DFT results

With r2SCAN meta-GGA, we obtain for ordered Mg₀.₅Zn₀.₅S in P4̄m2, No. 115 a V/N of 21.0 Å³ per atom.
With r2SCAN meta-GGA, we obtain for Zr2AgCd in P4/mmm (on the lattice of Zr2AgZn) (remark: doubtful) a density of states within about 0.2 eV of the Fermi energy of 1.063 states/eV per atom.
Calculations on Ca₂Y₂AgAuTe₆ in Amm2, No. 38 ((001) biaxial strain, ε = -2%) with HSEsol yield a calculated E_gap of 1.13 eV.
With HSE06 hybrid DFT, we obtain for WCoPt in Imm2, No. 44 a density of states within about 0.2 eV of the Fermi energy of 0.453 states/eV per atom, an average Fermi velocity of 6.604 10⁵ m/s, a shear modulus (VRH average) of 143.2 GPa, an E_VRH of 372.2 GPa, a ν_VRH of 0.300 and an isotropic aggregate VP of 5.282 km/s.